When a Pca2_1 Hf0.5Zr0.5O2 (010) slab in vacuum (8 cation layers) (spontaneous polarization along c, Hf/Zr/Hf/Zr plane sequence, bare slab) is calculated with HSE06 on r2SCAN+rVV10 geometries (remark: this method missed its lab check; the k-mesh can miss a band edge), the E_vac − E_VBM(bulk) averaged over both surfaces is 8.43 eV. When an unsupported ZnO(100) film (NaCl structure, Fm-3m, 6 cation layers) (clean slab) is calculated with r2SCAN+rVV10 (remark: the same calculation in HSE06 missed its lab check; the k-mesh can miss a band edge), the E_vac − E_VBM(bulk) averaged over both surfaces is 5.30 eV. We ran r2SCAN+rVV10 on the 12-cation-layer unsupported (110) slab of anatase TiO2 (space group I41/amd) (clean slab) (remark: the same calculation in HSE06 missed its lab check; the k-mesh can miss a band edge) and found that its E_vac − E_VBM(bulk) averaged over both surfaces is 7.29 eV. When a free-standing (111) film of 5 cation layers cut from monoclinic (P21/c) HfO2 (with 4 H2O taken up on each face per 49 Å² cell) is calculated with r2SCAN+rVV10 (remark: not checked against measurements; sensitive to the arrangement of H; the k-mesh can miss a band edge), the VBM depth below the mean vacuum level of the two faces is 6.31 eV, the electron affinity χ (two-surface average) is 1.60 eV and the theoretical band gap (counting any surface states) is 4.71 eV. We ran HSE06 on r2SCAN+rVV10 geometries on a Pca2_1 ZrO2 (111) slab in vacuum (3 cation layers) (spontaneous polarization along c, (1×2) supercell, 1 O²⁻/92 Å² shifted from the − face to the + face) (remark: not checked against measurements; the k-mesh can miss a band edge) and found that its ionization energy at the positive polar face is 7.66 eV, its ionization energy of the negative polar surface is 7.50 eV, its electron affinity of the positive polar surface is 2.44 eV, its P− surface electron affinity is 2.29 eV and its theoretical band gap (counting any surface states) is 5.21 eV. We ran one-shot HSE06 on r2SCAN+rVV10 orbitals and geometries on a free-standing wurtzite (P6_3mc) AlN(10-10) slab with 6 cation layers (double-sided adsorption, 2 HF per side per (2×1) cell of 31 Å²) (remark: not checked against measurements; sensitive to the arrangement of H; the k-mesh can miss a band edge) and found that its VBM depth below the mean vacuum level of the two faces is 9.09 eV, its electron affinity χ (two-surface average) is 3.25 eV and its theoretical band gap (counting any surface states) is 5.83 eV. When a freestanding 3-cation-layer (001) slab cleaved from bulk C2/m β-Ga2O3 (indices defined for lattice constants 12.2, 3.0, 5.8 Å, nothing adsorbed) is calculated with one-shot HSE06 on r2SCAN+rVV10 orbitals and geometries (remark: not checked against measurements; it may have no barrier to the lower form; only metastable; the k-mesh can miss a band edge), the E_vac − E_VBM at the surface with the higher E_vac is 7.97 eV, the lower of the two faces' vacuum levels minus the valence band edge energy is 7.87 eV, the depth of the conduction band minimum below the higher of the two surface vacuum levels is 5.45 eV, the electron affinity (EA) on the lower-vacuum-level side is 5.34 eV and the theoretical band gap (counting any surface states) is 2.52 eV. We ran HSE06 on r2SCAN+rVV10 geometries on a free-standing (001) film of 6 cation layers cut from θ (C2/m) Al2O3 (indexed on a 11.8 × 2.9 × 5.6 Å cell, bare) (remark: not checked against measurements; it may have no barrier to the lower form; only metastable; the k-mesh can miss a band edge) and found that its VBM depth below the mean vacuum level of the two faces is 7.59 eV, its electron affinity χ (two-surface average) is 3.32 eV and its theoretical band gap (counting any surface states) is 4.27 eV. We ran r2SCAN+rVV10 on a Pca2_1 Hf0.5Zr0.5O2 (100) slab in vacuum (6 cation layers) (polar axis c, Hf and Zr in alternate planes, 1×2 cell, bare, doped with 1 Sr for Hf and 1 O vacancy per 51 Å² cell, dopants in the second cation layer at the face with the lower vacuum level before doping) (remark: not checked against measurements; includes a lasting rearrangement of the host; the k-mesh can miss a band edge) and found that its ionisation energy (face with the higher vacuum level before doping) is 7.59 eV, its ionisation energy (face with the lower vacuum level before doping) is 7.07 eV, its electron affinity (face with the higher vacuum level before doping) is 3.51 eV, its electron affinity (face with the lower vacuum level before doping) is 2.99 eV and its theoretical band gap (counting any surface states) is 4.07 eV.